{"compound": "TiMn2Al", "space_group": "P4/mmm", "method": "DFT-PBEsol", "atomic volume [Å³ per atom]": 12.7}
{"compound": "Sr3Zn2Sn2", "space_group": "Immm", "system": "-1.5% biaxial strain in the (001) plane", "method": "DFT-PBEsol", "average DOS within approximately ±0.2 eV of the Fermi level [states/eV per atom]": 0.542, "elastic strain energy [meV atom⁻¹]": 3.672, "mean in-plane stress σ∥ (positive = tensile) [GPa]": -1.149}